* triclinic KHC4O4Cl2 (space group P1): DFT-r2SCAN pressure coefficient of the band gap dE_g/dP -31.3 meV/GPa, computed ∂Eg/∂(ln V) 0.58 eV, computed rate of change of the minimum vertical gap with the natural logarithm of volume 0.58 eV, bulk modulus 18.7 GPa